DFT results

LDA predicts that Y4SeTe2 (R-3m) (remark: doubtful: it includes the strain energy of another functional's geometry) has an energy of formation of -1.28 eV/atom.
r²SCAN predicts that Cd2Zn3Se3Te2 (R3m) (at 1 GPa) has a volume of 27.0 Å³/atom.
MS0 predicts that ZrCoNiZn intermetallic (F222) (-1.5% (110) biaxial strain) has a density of states within about 0.2 eV of the Fermi level of 0.564 states/eV per atom and a mean Fermi velocity of 3.545 10⁵ m/s.
PBEsol gives the lanthanum cobalt nickel oxide La4CoNi3O10 (P-1) an energy of formation of -2.26 eV/atom.